## TlHgGaF6 (P312)
r²SCAN results
hole mass (in the ab plane): 1.8 m_e
hole mass (along c): 1.3 m_e

## orthorhombic Pr$_3$MoO$_7$ (P2$_1$2$_1$2$_1$, orthorhombic)
r2SCAN+U results
hole mass (along b): 3.0 m_e
hole mass (along a): 16 m_e

## trigonal CsVMo$_2$O$_8$ (P$\bar{3}$m1, trigonal)
r2SCAN+U results
hole mass (in the ab plane): 3.9 m_e

## monoclinic Na$_2$Ce(CO$_3$)(PO$_4$) (P2$_1$/m, monoclinic)
r2SCAN+U results
hole mass (along a): 21 m_e

## triclinic MgAl$_2$Si$_6$O$_{16}$ (P1, triclinic)
r²SCAN results
hole mass (at 20° from the normal to the ab plane): 3.0 m_e
hole mass (at 19° from a): 28 m_e

## orthorhombic MgScInTe$_3$ (Cmcm, orthorhombic)
r2SCAN+rVV10 results
hole mass (along b): 0.41 m_e
hole mass (along a): 0.48 m_e
hole mass (along c): 1.0 m_e

## tetragonal Ba$_{11}$(CN$_2$)$_2$N$_6$ (P4$_2$/mnm, tetragonal)
r²SCAN results
hole mass (in the ab plane): 30 m_e
hole mass (along c): 1.4 m_e

## monoclinic BeGeAsP (Cc, monoclinic)
r²SCAN results
hole mass (at 17° from c): 0.15 m_e
hole mass (along b): 0.55 m_e
hole mass (at 17° from the normal to the bc plane): 0.98 m_e

## hexagonal Cs$_5$CdNi$_4$F$_{15}$ (P6$_3$/mmc, hexagonal)
r2SCAN+U results
hole mass (in the ab plane): 39 m_e

## triclinic Hf$_2$ON$_2$ (P1, triclinic)
r²SCAN results
hole mass (along [1−10]): 1.3 m_e
hole mass (normal to the ab plane): 1.5 m_e
hole mass (at 2° from [110]): 3.2 m_e

## orthorhombic TlSc$_2$IO$_8$ (Cmmm, orthorhombic)
r²SCAN results
hole mass (along b): 2.0 m_e
hole mass (along a): 2.1 m_e
hole mass (along c): 2.5 m_e

## MgPuI6 (P-31m)
r2SCAN+rVV10 results
hole mass (in the ab plane): 1.2 m_e
hole mass (along c): 2.5 m_e